Compound	Symmetry	System	Theory	Remark	Result
Ba2YC2O6F3	Pbcn, #60	N dopant on an O site, 8d: 0.2, 0.12, 0.86	r²SCAN with HSE06 band edges	-	trap level E_t − E_v (+1/0) 1.14 eV; donor ionization energy (+1/0) 6.22 eV; acceptor ionization energy (0/-1) 3.10 eV; trap depth E_c − E_t (0/-1) 4.26 eV
Sr2OCN2	R-3m, #166	Y dopant on a Sr site, optimal growth conditions for forming the defect	r²SCAN with HSE06 band edges	further charges may be stable	defect formation energy at mid-gap -0.07 eV
ZrY2CaO6	R3, #146	Mg dopant on an Y site, Wyckoff position 3a at (0, 0, 0.22), chemical potentials most favourable to the defect	r²SCAN with HSE06 band edges	-	E_f(q = +2, E_F = E_VBM) 0.70 eV; E_f(q = 0, E_F = E_VBM) 1.94 eV; E_f(q = -1, E_F = E_VBM) 3.37 eV
SnGa5SrBa4	P-6m2, #187	(10-10) slab, outermost layer half a layer of Ba, subsurface Ga	DFT (r2SCAN)	-	WF 2.10 eV